DFT results

BaPtAl2 (Cmcm), (001) surface, 11.0 Å film by rMS-RPBEl → DOS within ~0.2 eV of E_F 0.583 states/eV per atom